Simulation summary

| crystal | symmetry | case | functional | remark | result |
|---|---|---|---|---|---|
| hafnium(IV) silicate | I4$_1$/amd | Mn at the Hf position (MnHf), charge +2, spin 5/2, about Cs symmetry, nucleus: O with 1 Si at 1.66 Å, 1 Mn at 1.85 Å and 1 Hf at 2.21 Å, 1.85 Å from the atom with the most spin | DD-PBE0 on HSE06 geometries | the sign means little, as η is near 1 | ¹⁷O quadrupole coupling constant 5.85 MHz |
| InAl3P4 | P-43m | Ta on Al's site, an ordered alloy | DD-RSH-CAM | a charge may not be stable | lowest stable charge state -1 e |
| amorphous SiO_x network with stoichiometry x = 1.75 (represented by Si$_{40}$O$_{70}$) | - | reaction Si-O + H2 → Si-H + H-O of one molecule with one Si-O bond, at one 1.61 Å bond picked as typical, with the attacked Si bonded to 4 O, and the leaving O to 2 Si at an angle of 123° to the bond | r²SCAN on r²SCAN+rVV10 geometries | the same calculation in r2SCAN+rVV10 missed its lab check on reaction energies; the glass is a bond-switching model | ΔE$_r$ with respect to the isolated gas molecule and the empty glass host (exothermic if < 0) 2.06 eV |
| F diffusion along the Σ17 (530)[001] symmetric tilt grain boundary in bcc W | - | - | DFT-r2SCAN | this method missed its lab check | E$_m$(F_i) along [001] 0.56 eV; E$_m$(F_i) along [3$\bar{5}$0] 1.62 eV |